Simulation summary

Calculations on AlSnSbO₆ [P3̄1c] with DFT-HSE06 yield a computed energy band gap of 3.6 eV.
Calculations on Pr11Ni4In9 [Cmmm] with DFT-r2SCAN (remark: 4f levels left out) yield a computed energy band gap of 0.0 eV.
Calculations on BaRhV₂O₈ [P3̄] with DFT-HSE06 yield a computed energy band gap of 1.6 eV.
With DFT-HSE06, we obtain for LaV(PO₄)₂ [C2/m] a computed energy band gap of 3.2 eV.
Calculations on La4GeS3 [I4/mmm] with DFT-HSE06 yield a computed energy band gap of 0.0 eV.
With GW (G0W0@r2SCAN), we obtain for Mg₂SnSiAs₄ [I4̄] a computed energy band gap of 2.1 eV.
Calculations on C₁₂H₂₀CuN₁₀O₆ [P1̄] with DFT-HSE06 yield a computed energy band gap of 4.2 eV.
With DFT-HSE06, we obtain for CaIr₂GaAs [P4/nmm] a computed energy band gap of 0.0 eV.
With DFT-HSE06, we obtain for Li2MnVSe4 [P2/m] a computed energy band gap of 0.0 eV.
With r2SCAN+rVV10, we obtain for Yb₂AsI [R3̄m] a computed energy band gap of 0.0 eV.
Calculations on AuInS₂ [P2/c] with DFT-HSE06 yield a computed energy band gap of 1.5 eV.
With DFT-HSE06, we obtain for Ba₂AgBiO₆ [C2/m] a computed energy band gap of 1.6 eV.